Computed values

PBE predicts that neutral interstitial Li in NbWS₂Se₂ in No. 187 (cell size N_atoms = 24) has an electronic density of states near the Fermi level (within about 0.4 eV) of 0.331 states/eV per atom.
PBEsol gives Pt3Ge2 in Cmcm an electronic density of states near the Fermi level (within about 0.4 eV) of 0.406 states/eV per atom.
PBEsol gives Li₆CdZn in No. 166 an electronic density of states near the Fermi level (within about 0.4 eV) of 0.423 states/eV per atom.
optB88-vdW gives Ni₃PtGeSi₃ in No. 6 an electronic density of states near the Fermi level (within about 0.4 eV) of 0.321 states/eV per atom.
PBE predicts that Nb on the W site in WMo₃ in No. 123 (12.5% Nb doping, +1.5% biaxial strain in the (001) plane) has an electronic density of states near the Fermi level (within about 0.4 eV) of 0.575 states/eV per atom.
PBEsol gives Ni on the Rh site in Ru₃RhAl₄ in No. 229 (1 in every 4 substituted) an electronic density of states near the Fermi level (within about 0.4 eV) of 0.649 states/eV per atom.
r2SCAN gives Pd₂PtNi₃Ge₂Si in No. 6 an electronic density of states near the Fermi level (within about 0.4 eV) of 0.255 states/eV per atom.
optB88-vdW gives O on the N site (site 4 of 4) in YSc₆N₇ in No. 166 (4.76% O doping) an electronic density of states near the Fermi level (within about 0.4 eV) of 0.072 states/eV per atom.
LDA predicts that Ni₂Si in No. 189 has an electronic density of states near the Fermi level (within about 0.4 eV) of 0.444 states/eV per atom.
WC gives Cd on the Cu site (next to 3 Al, 6 Cu and 3 Pt) in PtCu₄Al₂ in No. 160 (25% Cd doping) an electronic density of states near the Fermi level (within about 0.4 eV) of 0.363 states/eV per atom.
WC predicts that neutral interstitial Cu in WSiC₂ in No. 156 (cell size N_atoms = 36) has an electronic density of states near the Fermi level (within about 0.4 eV) of 0.313 states/eV per atom.
PBEsol predicts that Sn on the In site in InAl₃N₃As in No. 156 (at a (0001) biaxial strain of +3% (ordered structure's axes), site fraction 1/4) has an electronic density of states near the Fermi level (within about 0.4 eV) of 0.138 states/eV per atom.
PBE gives As on the Si site (next to 5 Si and 5 W) in W₃GeSi₅ in No. 44 (1 in every 15 substituted) an electronic density of states near the Fermi level (within about 0.4 eV) of 0.192 states/eV per atom.
rSCAN predicts that a neutral Ti-on-Hf antisite in HfTiCO in No. 160 (cell size N_atoms = 28) has an electronic density of states near the Fermi level (within about 0.4 eV) of 0.366 states/eV per atom.
GFN1-xTB (tight binding) predicts that the neutral Ge vacancy (site 2 of 2) in Si₃CGe₂ in No. 156 (cell size N_atoms = 24) has an electronic density of states near the Fermi level (within about 0.4 eV) of 0.303 states/eV per atom.
PBE+D3 predicts that a neutral Si vacancy (site 7 of 7) in Si7C3 in Cm (30-atom cell) has an electronic density of states near the Fermi level (within about 0.4 eV) of 0.180 states/eV per atom.